Simulation summary

Q: What does r2SCAN meta-GGA give for tetragonal Pb5C3Ge2 in #119?
A: The lowest optical phonon at the zone centre (negative if imaginary) is 22.87 cm⁻¹.

Task: estimate the r2SCAN meta-GGA result for orthorhombic Sn3GeO8 in #65.
Answer: lattice constant a 6.593 Å, lattice constant b 6.621 Å, lattice constant c 6.244 Å, density 6.784 g/cm³ and mean distance to the nearest neighbour 1.966 Å

Q: What does PET-OMat-S (machine-learned potential) give for rhombohedral Al2SrP2 in #166?
A: The elastic constant C44 is 42.35 GPa, the Poisson's ratio (Hill average) is 0.217, the longitudinal speed of sound in a polycrystal is 6.488 km/s, the transverse speed of sound in a polycrystal is 3.898 km/s and the elastic Debye temperature is 451.2 K.

Task: estimate the r2SCAN meta-GGA result for tetragonal RbCs3N6I2 in #75.
Answer: mean electronic relative permittivity 2.799, long-wavelength refractive index (mean over directions) 1.673 and birefringence (extraordinary less ordinary index) -0.107

Q: What does PBEsol+DMFT give for MgNi2Ga in P4/mmm (on the lattice of MgPt2Ga)?
A: The largest lasting moment of a d shell in the paramagnet is 0.083 μB, the largest instantaneous moment of a d shell is 0.970 μB and the mass enhancement of the quasiparticles is 1.455.

Q: What does HSE06 hybrid DFT give for trigonal Co9TiTa2 in #164?
A: The volume is 11.4 Å³ per atom.

Task: estimate the AM05 result for trigonal Ti4W3Ta2 in #164.
Answer: formation energy 0.07 eV per atom

Q: What does r2SCAN meta-GGA give for delafossite CuGaO2 in R-3m?
A: The density is 6.302 g/cm³, the mean distance to the nearest neighbour is 1.884 Å, the lattice constant a is 2.966 Å, the lattice constant c is 17.15 Å and the shortest distance from Cu to another atom is 1.850 Å.
In the lab, CuGaO2 (R-3m) shows a density of 6.034 g/cm³ (X-ray) and a = 2.977, c = 17.171 Å (delafossite).

Q: What does DFT (PBEsol) give for rhombohedral InAuAg2 in #160 (using the Ag2ZnIn cell parameters) (remark: doubtful)?
A: The mean Fermi velocity is 10.34 10⁵ m/s.

Task: estimate the optB88-vdW result for rhombohedral Ge3C in #160 (-2.25% strain along [11-20], no Poisson relaxation).
Answer: density of states within about 0.2 eV of the Fermi level 0.147 states/eV per atom

Q: What does DFT (PBEsol) give for tetragonal Sn2InAg in #123 (strained +4.5% in shear between [100] and [001])?
A: The lowest optical phonon at the zone centre (negative if imaginary) is 38.00 cm⁻¹.

Task: estimate the DFT-LDA result for tetragonal Ni2BaSbAs in #107.
Answer: density of states within about 0.2 eV of the Fermi level 0.712 states/eV per atom

Task: estimate the MS-B86bl result for Ni4N in Pm-3m (+2.4% biaxial strain in the (001) plane, other dimensions held) (remark: doubtful: the cells may be in different spin or electronic states, so their differences needn't come from the stated change).
Answer: magnetic moment 0.35 μB per atom

Q: What does MS-PBEl give for tetragonal AuK2Br4 in #123?
A: The volume is 38.0 Å³ per atom.

Q: What does MACE-MPA-0 (machine-learned potential) give for tetragonal SnCu8Si in #83?
A: The bulk modulus is 126 GPa.

Q: What does DFT (PBEsol) give for trigonal NiRuBaO6 in #149?
A: The volume is 13.6 Å³ per atom.

Q: What does DFT (PBEsol) give for orthorhombic ZnCd2Mg2S5 in #44?
A: The hole mass (harmonic mean over directions) is 0.506 m_e, the shear modulus (Hill average) is 19.91 GPa, the Young's modulus (Hill average) is 54.02 GPa, the Poisson's ratio (Hill average) is 0.356 and the longitudinal speed of sound in a polycrystal is 4.939 km/s.

Q: What does PET-MAD-S 1.6 (machine-learned potential) give for orthorhombic TiTaN2 in #31 (remark: without LO-TO splitting)?
A: The highest zone-center phonon is 657 cm⁻¹.

Task: estimate the HSE06 hybrid DFT result for monoclinic Pb4Se5S3 in #8 (remark: doubtful).
Answer: calculated band gap 0.30 eV

Task: estimate the DFT (PBEsol) result for trigonal Ag3CsSe2 in #164.
Answer: bulk modulus 12 GPa

Q: What does MACE-MPA-0 (machine-learned potential) give for monoclinic ZnLi2SiS2Se2 in #5?
A: The lowest optical phonon at the zone centre (negative if imaginary) is 79.87 cm⁻¹.

Q: What does DFT (PBEsol) give for CdPdAu6 in I4/mmm (at 2 GPa)?
A: The lowest optical phonon at the zone centre (negative if imaginary) is 57.42 cm⁻¹.

Q: What does HSE06 hybrid DFT give for cubic Cd3Mg5C4 in #215?
A: The electron effective mass is 0.09 electron masses.

Q: What does r2SCAN meta-GGA give for rhombohedral SnCaSe2 in #166?
A: The electron effective mass is 0.23 electron masses.

Task: estimate the r2SCAN meta-GGA result for Cs3ReO4 in I-42m.
Answer: static dielectric constant 9.3

Task: estimate the M05 result for TiSiO4 in P2/c.
Answer: calculated smallest direct gap 5.087 eV

Task: estimate the DFT (PBEsol) result for AuAg2 in C2/m (-2.25% biaxial strain in the (001) plane).
Answer: density of states within about 0.2 eV of the Fermi level 0.260 states/eV per atom, energy relative to the unstrained cell 9.335 meV/atom and mean in-plane stress, positive in tension -4.381 GPa

Q: What does r2SCAN meta-GGA give for orthorhombic MnHgBeSe3 in #44 (remark: not the ground state)?
A: The calculated band gap is 0.64 eV.

Task: estimate the r²SCAN+rVV10 result for AlRhPdZn in F-43m.
Answer: formation energy -0.80 eV per atom

Q: What does DFT-LDA give for hcp nickel in #194?
A: The magnetic moment is 0.58 μB per atom.
Experimentally, Ni (fcc, Fm-3m) has a saturation moment per atom of 0.61 μB (298 K).

Task: estimate the HSE06 hybrid DFT result for orthorhombic TlCs2Cl3 in #71 (ε_biax = +1.5% in the (001) plane, all other strains zero).
Answer: lowest optical phonon at the zone centre (negative if imaginary) -52.21 cm⁻¹

Task: estimate the DFT-LDA result for tetragonal PtIrCaSi2 in #119.
Answer: volume 16.2 Å³ per atom